[PBEsol] Ba2PbTiO6 (space group Fm-3m): calculated band-gap energy = 1.59 eV